Simulation summary

NiAlSn (F-43m, no. 216) | r²SCAN | states at the Fermi level per eV per atom of its element (Ni 3d): 0.25 | states at the Fermi level per eV per atom of its element (Al 3p): 0.23 | states at the Fermi level per eV per atom of its element (Sn 5s): 0.032 | states at the Fermi level per eV per atom of its element (Sn 5p): 0.35
LiAgThTe3 (Cmcm) | r2SCAN+rVV10 | field gradient Vzz (Th): 8.70 ×10²¹ V/m² | field gradient's asymmetry (Th): 0.24 | quadrupole coupling size (Th): 654 MHz | highest NQR line (Th): 194 MHz
DyCu2Ge2 (I4/mmm, no. 139) | r²SCAN | colour CIELAB (L*): 75 | colour CIELAB (a*): 4 | colour CIELAB (b*): 0.00 | colour CIELAB (C*): 4
AgCd2ZnF8 (P-1) | r²SCAN | electron density of states mass: 15 m_e | effective density of conduction states at 300 K: 1.4e+21 per cm³ | distance to the next conduction band of its spin: 2.06 eV | hole mass: 4.9 m_e | hole density of states mass: 9.0 m_e | effective density of valence states at 300 K: 6.8e+20 per cm³
ordered CsCd0.5Zn0.5P (Ibam, no. 72) | r2SCAN+rVV10 | electron mass (along c): 0.20 m_e | electron mass (along a): 0.20 m_e | electron mass (along b): 1.4 m_e
C14H26AuF6N10Ni2O4P (P-1, no. 2) | r2SCAN+rVV10 | electrons per atom (filled shells, Ni 3d): 8.3 | band centre from the valence band top (filled shells, Ni 3d): -1.54 eV | electrons per atom (filled shells, Au 5d): 9.0 | band centre from the valence band top (filled shells, Au 5d): -6.64 eV | electrons per atom (filled shells, C 2p): 2.6 | band centre from the valence band top (filled shells, C 2p): -5.83 eV
Rb2SeF6 (P-3m1) | r²SCAN | distance to the next valence band: 2.21 eV
HfZrNiAs (P21/m) | r²SCAN | mean Bader charge (Hf): 1.55 e | mean Bader charge (Zr): 1.44 e | mean Bader charge (Ni): -1.43 e | mean Bader charge (As): -1.56 e
YSc2Ni4Ge4 (Immm, no. 71) | r²SCAN | calculated band gap: 0.00 eV
BaZn(CO3)F2 (P6_3/m, no. 176) | r2SCAN with spin–orbit coupling | valence spin splitting: 0.00 meV | valence spin splitting coefficient α: 0.00 eV Å | conduction spin splitting: 0.00 meV | conduction spin splitting coefficient α: 0.00 eV Å
AgGa4Bi (C2/m) | r²SCAN | resistivity times mean free path along worst axis: 26.3 ×10⁻¹⁶ Ω m²
Ba3CoSb2O9 (P-3m1) | r2SCAN+U | electron density of states mass: 0.25 m_e | effective density of conduction states at 300 K: 3.1e+18 per cm³ | distance to the next conduction band of its spin: 2.34 eV | hole mass: 8.0 m_e | hole density of states mass: 9.1 m_e | effective density of valence states at 300 K: 6.9e+20 per cm³
Sr2RhCu3Sn4 (P-4m2, no. 115) | r²SCAN | interband ε2 (0.5 eV): 52 | interband ε2 (0.75 eV): 52 | interband ε2 (1 eV): 27 | interband ε2 (1.25 eV): 35 | interband ε2 (1.5 eV): 19 | interband ε2 (2 eV): 9.8
Y3GeO2 (Immm, no. 71) | r²SCAN | colour CIELAB (L*): 63 | colour CIELAB (a*): 3 | colour CIELAB (b*): -1 | colour CIELAB (C*): 3
Cs2SmYS4 (P2/m, no. 10) | r2SCAN+rVV10 shifted to the HSE06 gap | refractive index at long wavelengths: 2.18 | electronic permittivity: 4.73 | refractive index at 589 nm: 2.28 | birefringence at long wavelengths: 0.060 | birefringence at 589 nm: 0.076 | Abbe number: 15
LaAu2Ga3 (P6/mmm, no. 191) | r²SCAN | states at the Fermi level: 0.30 per eV per atom
ScMg8Pt6 (R-3, no. 148) | r²SCAN (remark: metallic, and in good metals electrons carry most of the heat) | bulk over shear modulus: 2.36 | longitudinal sound speed: 4.24 km/s | transverse sound speed: 2.21 km/s | mean sound speed: 2.47 km/s | Debye temperature: 277 K | minimum lattice thermal conductivity: 0.69 W/(m K)
CeAgPa2O8 (F222) | r²SCAN | distance to the next valence band of its spin: 0.32 eV
WPd6Zn (P4/mmm) | r²SCAN (remark: metallic, and in good metals electrons carry most of the heat) | electronic thermal conductivity by Wiedemann Franz at 300 K: 17 W/(m K) | bulk over shear modulus: 2.31 | longitudinal sound speed: 5.00 km/s | transverse sound speed: 2.62 km/s | mean sound speed: 2.93 km/s | Debye temperature: 356 K | minimum lattice thermal conductivity: 0.95 W/(m K)
CaAuGa (Pnma, no. 62) | r²SCAN | mean interband ε2 from 800 to 2500 nm: 32
RbScCr2O8 (P-3m1, no. 164) | r²SCAN | hole mass (in the ab plane): 1.9 m_e | hole mass (along c): 49 m_e
HfPt2Ag (I4/mmm, no. 139) | r²SCAN | permittivity at 633 nm (ε1): 5.6 | permittivity at 633 nm (ε2): 25
C16H12CdN6S4 (P2_1/c, no. 14) | r2SCAN+rVV10 | electron mass (along a): 3.0 m_e
K3LiMn2Br9 (P-3m1, no. 164) | HSE06 | sizes of the largest moments within atomic spheres (Mn): 4.30 μB
Y4Ni3Ru (P4/mmm, no. 123) | r²SCAN | states at the Fermi level per eV per atom of its element (Y 4d): 0.40 | states at the Fermi level per eV per atom of its element (Ni 3d): 0.38 | states at the Fermi level per eV per atom of its element (Ru 4d): 0.22
Rb2BeTe2 (Ibam, no. 72) | r2SCAN+rVV10 | hole mass (along c): 0.82 m_e | hole mass (along b): 2.2 m_e | hole mass (along a): 3.2 m_e
SrGdCuTe3 (Cmcm, no. 63) | HSE06 | calculated band gap: 1.18 eV
CsLiUBr6 (P-31c) | HSE06 | calculated least direct gap: 3.13 eV
C4H8N10O6 (P21/c) | r2SCAN+rVV10 | mean electron mass: 14.00 m_e
NaNpCl6 (C2/m, no. 12) | r2SCAN+rVV10 | electron mass (normal to the ab plane): 5.6 m_e | electron mass (along a): 10 m_e | electron mass (along b): 12 m_e
Na2PdP2O7 (C2/c) | r²SCAN | electron density of states mass: 8.5 m_e | effective density of conduction states at 300 K: 6.3e+20 per cm³ | distance to the next conduction band: 0.22 eV | hole mass: 6.5 m_e | hole density of states mass: 13 m_e | effective density of valence states at 300 K: 1.2e+21 per cm³
Ca3IrN3 (P6_3/m, no. 176) | r²SCAN | bulk over shear modulus: 2.15 | longitudinal sound speed: 5.39 km/s | transverse sound speed: 2.89 km/s | mean sound speed: 3.23 km/s | Debye temperature: 379 K | minimum lattice thermal conductivity: 0.97 W/(m K)